[hybrid DFT (HSE06)] WMoSr₂O₈ (I-4m2, No. 119): formation energy referenced to the I41/amd phases of SrWO₄ and SrMoO₄ = 0.061 meV atom⁻¹